Computed values

HfTaPdSi₂ (space group Cm) by DFT (LDA) (remark: doubtful: it includes the strain energy of another functional's geometry) -> mixing enthalpy with respect to Immm Hf₂PdSi₂ and Immm Ta₂PdSi₂ -18.04 meV/atom